DFT results

Task: estimate the r2SCAN result for Ti2NbTa2C5 (R3m) ([0001] axis strained uniaxially by -0.75%).
Answer: theoretical band gap 0.0 eV